Calculated properties

| Formula | Symmetry | Theory | N(E) within ~0.2 eV of EF [states/eV per atom] |
|---|---|---|---|
| HfNbCu | P4/nmm | DFT (LDA) | 0.830 |